Computed values

Task: estimate the r²SCAN result for orthorhombic Sc3NiIr [Pmmn].
Answer: DOS at the Fermi level 0.95 per eV per atom

Q: What does r²SCAN give for Ti4NbAu3 [P4/mmm]?
A: The DOS at the Fermi level is 0.90 per eV per atom.

Q: What does r²SCAN give for hexagonal Ti4AuInN2 [P-6m2]?
A: The DOS at the Fermi level is 0.55 per eV per atom.

Task: estimate the r²SCAN result for tetragonal La5Mg2Al [I4/mmm].
Answer: DOS at the Fermi level 1.12 per eV per atom